## HgZnSe2 (P3m1), Ga substituting for Zn (site 2 of 2), 1 in 8
PET-MAD-S 1.6 (machine-learned potential) results
substitution energy: 0.46 eV

## GeSi$_{3}$ (R$\bar{3}$m), Ga at the Ge position (Ga$_\text{Ge}$), 1 in 8
DFT (PBE) results
substitution energy: 0.52 eV

## Pt$_{4}$TeS$_{3}$Se$_{4}$ (P3m1), As at the Se position (As$_\text{Se}$) (site 2 of 2), 1 in 12
DFT (PBE) results
remark: doubtful: it includes the strain energy of another functional's geometry
substitution energy: 0.37 eV

## TaNa$_{2}$O$_{3}$ (C2/m), Ca at the Na position (Ca$_\text{Na}$) (site 2 of 3), 1 in 12
DFT (PBEsol) results
substitution energy: -0.40 eV

## AlWNbC (P6$_{3}$mc), Pb at the Al position (Pb$_\text{Al}$), 1 in 8
MACE-MPA-0 (machine-learned potential) results
substitution energy: 1.53 eV

## BiScO$_{3}$ (R3c), Pb at the Sc position (Pb$_\text{Sc}$), 1 in 6
DFT (r2SCAN) results
substitution energy: 7.98 eV

## Ge2Sc2SeTe4 (Cm), Pb substituting for Sc (next to 2 Se and 4 Te), 1 in 8
DFT (PBEsol) results
substitution energy: 2.68 eV

## Cd$_{6}$SSe$_{5}$ (R3), Au at the Cd position (Au$_\text{Cd}$) (site 3 of 4), 1 in 12
DFT (PBEsol) results
remark: doubtful: it includes the strain energy of another functional's geometry
substitution energy: 2.43 eV